[r²SCAN] MoSi2-type Zr2Pd in I4/mmm, +1.5% shear strain between [110] and [001]: mean nearest-neighbor separation = 2.874 angstrom, minimum first-shell distance around Zr = 2.874 angstrom, longest Zr–X distance (X = first-shell neighbor) = 3.702 angstrom
[r²SCAN] Al2LaCu in F-43m, on the lattice of Mg2LaCu: mean nearest-neighbor separation = 3.093 angstrom, average distance from the Al site to its 8 nearest neighbors = 3.093 angstrom